Computed values

Nb2S3Se, freestanding sheet
functional: DFT (PBE)
DOS near E_F (about ±0.2 eV): 0.844 states/eV per atom

AgP2BiSe6, freestanding sheet, -3% biaxial strain in its plane
functional: DFT (PBE)
electron effective mass: 0.21 mₑ

Si3C2Ge (P3m1), at 0.5 GPa
functional: rev-vdW-DF2
ΔV/V_0: -0.744 %

Sn2Ge3Si3 (Cm), -2.4% uniaxial strain along [100]
functional: GFN1-xTB (tight binding)
E(ε) − E(0): 4.422 meV/atom
σ_uniaxial (tensile > 0): -2.259 GPa

theta-Al2O3
functional: rigid-ion Morse (force field)
incompressibility: 218 GPa
observed: Al2O3 (phase not stated): bulk modulus = 255.07 GPa (298 K, adiabatic)

GaAlAsSb (R3m), +0.5% uniaxial strain along [0001]
functional: DFT (PBEsol)
lattice parameter a: 4.169 Å
c: 20.60 Å
crystallographic density D_x: 4.714 g cm⁻³
mean NN distance: 2.518 Å
shortest As–neighbor distance in the first coordination shell: 2.478 Å
distance from arsenic to the furthest atom in its first coordination sphere: 2.520 Å

NaLiCl2 (P4/mmm)
functional: TPSS
hole effective mass m_h* harmonically averaged over directions: 1.272 mₑ
Hill shear modulus: 17.55 GPa
VRH-averaged elastic modulus E: 43.24 GPa
C11: 50.38 GPa
C12: 17.23 GPa

HfZrTaNb2N5 (Imm2), +2.4% shear strain between [001] and [100]
functional: r2SCAN meta-GGA
DOS near E_F (about ±0.2 eV): 0.363 states/eV per atom
E(ε) − E(0): 4.298 meV/atom
shear stress component: 5.038 GPa

ZrHfSiGe (Pmm2)
functional: PET-OMat-S (machine-learned potential)
volume: 18.6 Å^3/atom

SnGeSe2 (Pmc21)
functional: GLLB-SC
electron effective mass: 0.27 mₑ

zinc-blende InP (F-43m)
functional: DFT (PBEsol)
remark: doubtful
relative permittivity ε_r (electronic contribution, averaged over directions): 12.41
n_avg (long-wavelength limit, mean over directions): 3.522
observed: electronic permittivity = 9.61 (cubic), refractive index = 3.4

W2MoN3 (P-6m2)
functional: SevenNet-l3i5 (machine-learned potential)
incompressibility: 377 GPa